When the reaction O-H* + TaF5 → O-TaF4* + HF (first ligand exchange) on hydroxylated m-HfO₂(-111) surface with 2.3 nm⁻² terminal and 2.3 nm⁻² bridging OH (periodic cell with a 1.31 nm² cross section) is calculated with r2SCAN+rVV10, the zero-point correction to the activation barrier (from the adsorbed state) is -0.07 eV, the zero-point correction to the transition-state energy (relative to the separated reactants) is -0.01 eV, the zero-point correction to the adsorption energy before reaction is 0.06 eV and the zero-point correction to the reaction energy (from the separated reactants to the separated products) is -0.07 eV.